Simulation summary

When Ti2MoCu (P4/mmm) is calculated with SevenNet-0 (machine-learned potential), the polycrystalline shear modulus in the Voigt-Reuss-Hill approximation is 20.41 GPa, the Hill-averaged Young's modulus is 58.18 GPa, the single-crystal elastic constant C11 is 177.8 GPa, the single-crystal elastic constant C12 is 115.1 GPa, the single-crystal elastic constant C13 is 110.6 GPa and the single-crystal elastic constant C33 is 149.2 GPa.

We ran GGA-PBEsol on Tl4IrO4 (C2/m) and found that its degree of spin polarisation around E$_{F}$ is -31.02 %, its polycrystalline shear modulus in the Voigt-Reuss-Hill approximation is 11.16 GPa, its Hill-averaged Young's modulus is 28.76 GPa, its largest atomic spin magnetic moment is 0.961 μ_B, its Poisson's ratio from the Hill-averaged bulk and shear moduli is 0.288 and its longitudinal sound velocity v$_{l}$ (polycrystalline) is 1.929 km/s.

When BaSr$_{2}$Cu (P4mm, tetragonal) is calculated with PET-OMAD-S (machine-learned potential), the single-crystal elastic constant C44 is 8.65 GPa, the Poisson's ratio from the Hill-averaged bulk and shear moduli is 0.271, the longitudinal sound velocity v$_{l}$ (polycrystalline) is 2.655 km/s, the v$_{t}$ (polycrystal) is 1.488 km/s and the Debye characteristic temperature from elastic data is 145.1 K.

We ran WC on VCr (Pm$\bar{3}$m, cubic) (in the unit cell of VMo) and found that its D(E) averaged from about 0.2 eV below to about 0.2 eV above E$_{F}$ is 1.255 states/eV per atom, its average Fermi velocity is 3.730 10⁵ m/s, its degree of spin polarisation around E$_{F}$ is -10.12 % and its largest atomic spin magnetic moment is 0.222 μ_B.

When Ba4O3 (P-43m) (+3.6% biaxial strain in the (111) plane) is calculated with HSE, the mean atomic volume is 32.8 Å^3/atom.

We ran evGW0@PBEsol on Ga5In3N8 (P3m1) and found that its computed VBM–CBM gap is 1.15 eV.

When Nb$_{2}$TiSnS$_{8}$ (P$\bar{1}$, triclinic) is calculated with r2SCAN+D3(BJ), the mean atomic volume is 20.7 Å^3/atom.

When ZnSc$_{2}$SnN$_{4}$ (I$\bar{4}$, tetragonal) (in the unit cell of ZnAl$_{2}$SnN$_{4}$) is calculated with r²SCAN, the lowest zone-center optical phonon frequency (negative if imaginary) is 143.7 1/cm, the orientationally averaged electronic relative permittivity ε$_{r}$,∞ is 6.124, the directionally averaged long-wavelength refractive index is 2.475 and the birefringence (n$_{e}$ − n$_{o}$) is -0.014.